{"formula": "α-cristobalite SiO₂(101) with a single-silanol density of 4.9 nm⁻²", "case": "band of the antisymmetric deformation of CH3 bonded to Si (4 modes per cell) at the reacting site after the step O-H* + SiMe3(OEt) → O-SiMe2(OEt)* + CH4, 1.6 nm² cell", "xc": "DFT (PBEsol)", "remark": "such values missed their lab check in r2SCAN+rVV10; the product may have lower forms", "harmonic band position averaged over modes with intensities as weights [cm⁻¹]": 1381}